Computed values

When trigonal TiBiSbO6 (space group P312) is calculated with DD-r2SCANH with spin-orbit coupling, the excess of the least direct gap over the band gap by DD-r2SCANH is 0.00 eV. We ran r2SCAN on hexagonal intermetallic Re4Tc (space group P63/mmc) and found that its net moment is 0.00 μB/atom. We ran LDA on Nb3V4Pd (space group Im-3m) and found that its volume is 14.4 Å³/atom. When monoclinic ZrBr4 (zirconium bromide) (space group P2/c) is calculated with r2SCAN, the electronic permittivity is 3.87.